We ran HSE06-D3(BJ)//r2SCAN+rVV10 on the ligand transfer F* + TiCl4 → Cl* + TiFCl3, which hands Cl to a top Sc atom (originally bonded to 5 F) on ScF3(100) at its fivefold site (1.62 nm² cell) (remark: not checked against measurements) and found that its E<sub>ads</sub> before reaction (negative = bound) is -1.60 eV, its energy change of reaction, separated reactants to products after desorption is -0.10 eV, its reaction energy from the separated reactants to the adsorbed products, before desorption is -0.90 eV and its desorption energy of the volatile product is 0.79 eV. We ran HSE06-D3(BJ)//r2SCAN+rVV10 on the etch step (*CH2)(*O)2SiF + H(g) → (*CH2)(*O)SiHF + *O• (H• breaking the Si-O back bond, from the Si side; CH2 in place of one of the site's O neighbours) on α-cristobalite SiO<sub>2</sub>(101) at a single-silanol coverage of 4.9 groups/nm² (1.63 nm² cell) (remark: not checked against measurements) and found that its adsorption energy E<sub>ads</sub> before reaction (negative = exothermic) is -0.03 eV, its energy of the product state with respect to the non-interacting reactants is 2.06 eV and its ΔE<sub>rxn</sub> (separated reactants → product, best site found) is 2.00 eV. When the reaction H2S → SH* + H* (dissociative adsorption) on pristine GaAs(110) surface (1.35 nm² cell) is calculated with rev-vdW-DF2//r2SCAN+rVV10 (remark: not checked against measurements), the E<sub>ads</sub> before reaction (negative = bound) is -0.74 eV and the overall reaction energy, from the separated reactants to the product is -0.77 eV. We ran ωB97M-V//r2SCAN+rVV10 on the etch step (*Ge)(*GeF)2GeF + NH3(g) → (*Ge)(*GeF)2Ge(NH2) + HF(g) (NH3 replacing F) on Ge(110) with one F on each top Ge atom (1.36 nm² cell) (remark: not checked against measurements) and found that its E<sub>ads</sub> before reaction (negative = bound) is -0.92 eV, its energy change of reaction, separated reactants to products after desorption is 0.09 eV, its ΔE<sub>rxn</sub> (separated reactants → separated products, most favourable site found) is 0.04 eV, its reaction energy from the separated reactants to the adsorbed products, before desorption is -0.29 eV and its desorption energy of the volatile product is 0.38 eV. We ran ωB97M-V//r2SCAN+rVV10 on the reaction O-H* + Zr(NMe2)4 → O-Zr(NMe2)3* + HNMe2 (first ligand exchange) on monoclinic HfO<sub>2</sub>(-111) with a hydroxylated surface: terminal OH 2.3 nm⁻², bridging OH 2.3 nm⁻², H<sub>2</sub>O 2.3 nm⁻² (1.31 nm² cell) (remark: not checked against measurements; other bonds change too) and found that its E<sub>ads</sub> before reaction (negative = bound) is -1.69 eV, its energy change on going from the separated reactants to the separated products is -2.21 eV and its reaction energy from separated reactants to adsorbed products, before desorption is -2.02 eV. When the etch step SF4(g) → F (on 1 Mg) + SF3 (on 2 Mg and 1 O), with the surface's Mg-O parted (SF4 breaking its S-F bond) on clean MgO(100) (1.41 nm² cell) is calculated with RPBE//r2SCAN+rVV10 (remark: not checked against measurements; the adsorbed state is a chemically bound adduct; the path starts from an adduct), the adsorption energy E<sub>ads</sub> before reaction (negative = exothermic) is -0.37 eV. We ran RPBE//r2SCAN+rVV10 on the etch step Cl2(g) → Cl (held as an anion, near the surface but with no covalent bond to it) + Cl (on the site's neighbour Si and the site's own Si), with the surface's Si-Si (the named bond) parted (the first reaction of Cl2 near the Si-Si back bond of (*Ge)(*Si)SiCl2; once the site has reacted with 1 Cl2; Ge in place of one of the site's Si neighbours) on chlorine-passivated Si(100)-2×1 surface with one chlorine atom on each dimer atom (1.18 nm² cell) (remark: not checked against measurements; includes the strain of a crowded layer) and found that its adsorption energy E<sub>ads</sub> before reaction (negative = exothermic) is 0.14 eV and its energy of the product state with respect to the non-interacting reactants is 1.35 eV. When the reaction BH3 → BH2* + H* (dissociative adsorption) on Pt(111) surface, no adsorbates or surface termination groups (1.07 nm² cell) is calculated with r2SCAN+rVV10 (remark: not checked against measurements; its electronic state is in doubt), the E<sub>ads</sub> before reaction (negative = bound) is -2.63 eV. When the ligand transfer O* + Hacnac → O-H* + acnac* (acnac = 4-iminopent-2-en-2-olate), which hands acnac to a top Ga atom (originally bonded to 3 O) on clean (010)-oriented β-Ga<sub>2</sub>O<sub>3</sub> slab (1.37 nm² cell) is calculated with rev-vdW-DF2//r2SCAN+rVV10 (remark: not checked against measurements; the surface is metastable, as it has a lower form), the E<sub>ads</sub> before reaction (negative = bound) is -2.20 eV, the reaction energy ΔE<sub>r</sub> from the isolated reactants to the product is -2.57 eV and the reaction energy for the most stable surface form found, from separated reactants to product is -3.43 eV. We ran HSE06-D3(BJ)//r2SCAN+rVV10 on the reaction O-Sn(OMe)3* + H2O → O-Sn(OH)(OMe)2* + MeOH (co-reactant's ligand exchange; following O-H* + Sn(OMe)4 → O-Sn(OMe)3* + MeOH; the grafted Sn is bonded to one O and one OH of the surface) on OH-covered wurtzite ZnO(0001) with 5.6 bridging OH groups per nm² (1.08 nm² cell) (remark: not checked against measurements; the polar slab has an unscreened field) and found that its E<sub>ads</sub> before reaction (negative = bound) is -1.23 eV, its energy change on going from the separated reactants to the separated products is -0.03 eV, its reaction energy from separated reactants to adsorbed products, before desorption is -0.59 eV and its desorption energy of the gas-phase product is 0.56 eV. We ran rev-vdW-DF2//r2SCAN+rVV10 on the etch step CH3F(g) → CH3 (on 2 Ag) + F (on 3 Ag) (CH3F breaking its C-F bond) on Ag(111) at zero adsorbate coverage (1.15 nm² cell) (remark: not checked against measurements) and found that its E<sub>ads</sub> before reaction (negative = bound) is -0.16 eV and its reaction energy ΔE<sub>r</sub> from the isolated reactants to the product is 0.36 eV. We ran r2SCAN+rVV10 on the reaction O-H* + YCp3 → O-Y(C5H5)2* + CpH (first ligand exchange) on hydroxylated α-Al<sub>2</sub>O<sub>3</sub>(0001) slab carrying 15.3 bridging OH groups per square nanometre (1.37 nm² cell) (remark: not checked against measurements; a ligand has slipped in that state) and found that its adsorption energy E<sub>ads</sub> of the reactant (negative = exothermic) is -1.02 eV. When the reaction N2H4(g) + C2H5* → N2H3* + C2H6(g) (exchange with a surface group; the molecule's H atom bonds to the surface group's C atom, and the rest of the molecule stays on the surface) at a surface Ga atom on otherwise clean GaN(10-10) surface (a neighbouring N bears H, 1.32 nm² cell) is calculated with rev-vdW-DF2//r2SCAN+rVV10 (remark: not checked against measurements), the E<sub>ads</sub> before reaction (negative = bound) is -1.99 eV, the energy change on going from the separated reactants to the separated products is -0.56 eV, the reaction energy from separated reactants to adsorbed products, before desorption is -0.88 eV and the desorption energy of the gas-phase product is 0.31 eV. When the etch step (*N)2(*NH)SiF + FNO(g) → (*N)2SiF2 + *NH(NO) (FNO breaking the Si-N back bond (to *NH)) on F/NH-terminated β-Si<sub>3</sub>N<sub>4</sub>(0001) (6.0 F/nm², 6.0 NH/nm²) (1.50 nm² cell) is calculated with r2SCAN+rVV10 (remark: not checked against measurements), the adsorption energy E<sub>ads</sub> before reaction (negative = exothermic) is -0.39 eV and the energy of the product state with respect to the non-interacting reactants is 0.69 eV. When the reaction O-H* + Sn(OMe)4 → O-Sn(OMe)3* + MeOH (first ligand exchange) on non-crystalline InGaZnO<sub>4</sub> bearing 6.9 surface OH groups per nm² (1.16 nm² cell) is calculated with HSE06-D3(BJ)//r2SCAN+rVV10 (remark: not checked against measurements; one patch of a glass that a learned potential made), the adsorption energy E<sub>ads</sub> of the reactant (negative = exothermic) is -2.88 eV, the final-state energy with the by-product desorbed, referenced to the isolated reactants is -1.81 eV, the ΔE<sub>rxn</sub> (separated reactants → separated products, best site found) is -2.06 eV, the reaction energy from isolated reactants to adsorbed products (before desorption) is -2.62 eV and the E<sub>des</sub> of the gas-phase product is 0.82 eV. We ran r2SCAN+rVV10 on the reaction H2(g) → H* + H* (dissociative adsorption; H goes to the N rest atom and H to the In adatom) at an adatom and the nearest rest atom (bare In and bare N) on clean InN(000-1)-2×2 with In adatoms (1.30 nm² cell) (remark: not checked against measurements) and found that its E<sub>ads</sub> before reaction (negative = bound) is -0.10 eV and its overall reaction energy, from the separated reactants to the product is -2.69 eV. When the ligand transfer O* + CF4 → O-CF3* + F*, which hands F to a top Ti atom (originally bonded to 5 O) on bare anatase TiO2(101) (1.55 nm² cell) is calculated with RPBE//r2SCAN+rVV10 (remark: not checked against measurements), the E<sub>ads</sub> before reaction (negative = bound) is 0.18 eV and the reaction energy ΔE<sub>r</sub> from the isolated reactants to the product is -0.41 eV. When the etch step (*N)(*O)2SiF + HCl(g) → (*N)(*O)SiClF + *OH (HCl breaking the Si-O back bond) on amorphous Si2N2O with 1.7 NH2, 3.4 OH and 3.4 NH per nm² (at the Si that starts bonded to F at 1.59, O at 1.62, O at 1.62 and N at 1.70 Å, whose 1.62 Å bond breaks, 1.18 nm² cell) is calculated with HSE06-D3(BJ)//r2SCAN+rVV10 (remark: not checked against measurements; a proton is already shared or passed in the adsorbed state; one patch of a glass that a learned potential made; one site of one small amorphous model; the surface is metastable, as it has a lower form), the adsorption energy E<sub>ads</sub> before reaction (negative = exothermic) is -0.72 eV. We ran r2SCAN+rVV10 on the etch step *InCl + HCl(g) → *InCl-Cl + H (on 1 As), where Cl is shared with In (HCl splitting its H-Cl bond; once the site has reacted with 1 HCl) on clean InAs(110) (1.57 nm² cell) (remark: not checked against measurements) and found that its adsorption energy E<sub>ads</sub> before reaction (negative = exothermic) is -0.75 eV and its energy of the product state with respect to the non-interacting reactants is -0.47 eV. When the reaction H2(g) + Cl* → H* + HCl(g) (exchange with a surface group; the molecule's H atom bonds to the surface group's Cl atom, and the rest of the molecule stays on the surface) at a surface Al atom on otherwise clean AlN(10-10) surface (a neighbouring N bears H, 1.23 nm² cell) is calculated with rev-vdW-DF2//r2SCAN+rVV10 (remark: not checked against measurements), the E<sub>ads</sub> before reaction (negative = bound) is -0.25 eV and the energy change on going from the separated reactants to the separated products is 2.31 eV. When the ligand transfer F* + AlCl3 → Cl* + AlFCl2, which hands Cl to a top La atom (originally bonded to 9 F) on LaF3(0001) (1.33 nm² cell) is calculated with r2SCAN+rVV10 (remark: not checked against measurements), the E<sub>ads</sub> before reaction (negative = bound) is -2.32 eV, the energy change of reaction, separated reactants to products after desorption is -0.39 eV, the reaction energy from the separated reactants to the adsorbed products, before desorption is -2.88 eV and the desorption energy of the volatile product is 2.49 eV. When the reaction TiCl4 → TiCl3* + Cl* (dissociative adsorption) on (2×1) oxygen-covered W(110) surface at half-monolayer coverage in threefold sites (1.13 nm² cell) is calculated with RPBE//r2SCAN+rVV10 (remark: not checked against measurements), the E<sub>ads</sub> before reaction (negative = bound) is 0.34 eV and the overall reaction energy, from the separated reactants to the product is -0.13 eV. When the reaction CH3(g) + H* → CH4(g) (abstraction by a radical) at a surface C atom on H-passivated diamond(110) (1.07 nm² cell) is calculated with HSE06-D3(BJ)//r2SCAN+rVV10 (remark: not checked against measurements), the E<sub>ads</sub> before reaction (negative = bound) is -0.15 eV, the energy change on going from the separated reactants to the separated products is -0.48 eV, the reaction energy from separated reactants to adsorbed products, before desorption is -0.64 eV and the desorption energy of the gas-phase product is 0.17 eV. When the etch step (*Si)SiCl3 + H(g) → *Si• + SiHCl3(g) (H• breaking the last Si-Si back bond; once the site has reacted with 2 Cl2) on (100)-(2×1) Si<sub>0.5</sub>Ge<sub>0.5</sub> with one Cl on each dimer atom (at a site where one Si atom starts bonded to Cl at 2.05, Cl at 2.06, Cl at 2.06, Si at 2.46 Å, 1.22 nm² cell) is calculated with RPBE//r2SCAN+rVV10 (remark: not checked against measurements; includes the strain of a crowded layer; one random arrangement of the alloy), the E<sub>ads</sub> before reaction (negative = bound) is 0.07 eV, the energy change of reaction, separated reactants to products after desorption is -4.89 eV, the reaction energy from the separated reactants to the adsorbed products, before desorption is -4.69 eV and the desorption energy of the volatile product is -0.20 eV. When the etch step (*Si)3CH + H2O(g) → (*Si)2CH2 + *Si(OH) (H2O breaking the C-Si back bond) on 4H-SiC(000-1) with a monolayer of H (one on each outermost C atom) (0.98 nm² cell) is calculated with rev-vdW-DF2//r2SCAN+rVV10 (remark: not checked against measurements; on the hexagonally stacked one of this polytype's two terraces), the adsorption energy E<sub>ads</sub> before reaction (negative = exothermic) is -0.14 eV. We ran ωB97M-V//r2SCAN+rVV10 on the etch step CH3Cl(g) → CH3 (on 1 P) + Cl (on 1 In) (CH3Cl breaking its C-Cl bond) on pristine InP(110) surface (1.47 nm² cell) (remark: not checked against measurements) and found that its E<sub>ads</sub> before reaction (negative = bound) is -0.61 eV and its reaction energy ΔE<sub>r</sub> from the isolated reactants to the product is -1.81 eV.